First-principles data

Formula	System	Functional	Remark	Relative Gibbs energy of the pre-reactive complex (25 °C, separated reactants as zero) [kJ mol⁻¹]	Free energy of the adduct intermediate relative to the isolated reactants at 25 °C [kJ mol⁻¹]	Gibbs energy of the Si–Br cleavage/H-transfer transition state TS2 at 25 °C relative to the reactants at infinite separation [kJ mol⁻¹]	Gibbs free energy of the product complex relative to the separated reactants at 25 °C [kJ mol⁻¹]
the aqueous cleavage of the Si-Br bond of SiH(SiH3)2-Br (a cluster model of silicon after a halogen's etch) by acid hydrolysis with H3O⁺	3 further explicit waters, etchant at 1 mol/L, associative path	ωB97M-V/C-PCM//B3LYP-D4	this method missed its lab check; probably too high, as the hydronium must stay beside the bond	45.3	65.4	70.2	70.3